{"formula": "Hg2SnSiAs4", "sg": "I-4, no. 82", "xc": "r2SCAN+rVV10", "total DOS at the Fermi energy calculated with SOC [per eV per atom]": 0.002}
{"formula": "BaYCuFeO5", "sg": "P4mm, no. 99", "xc": "PBEsol+U", "frequency of the strongest IR mode [cm-1]": 306, "IR intensity of the most intense mode [km/mol]": 2788, "combined IR intensity of all vibrational modes [km/mol]": 6929, "maximum polar-mode LO frequency ωLO [cm-1]": 662}
{"formula": "2H-tungsten disulfide", "case": "absolute temperature 300 K", "xc": "r2SCAN+rVV10", "50% thermal conductivity accumulation frequency at 100 nm grain size [cm-1]": 110, "90% thermal conductivity accumulation frequency at 100 nm grain size [cm-1]": 155}
{"formula": "CaMg5As4", "sg": "P-3m1, no. 164", "case": "absolute temperature 300 K", "xc": "r²SCAN", "cubic anharmonic force as a percentage of the harmonic force at classical thermal displacements": 20, "percentage contribution of four-phonon processes to the scattering of heat-carrying phonons": 14, "percent of lattice heat conduction due to interband phonon tunneling": 10}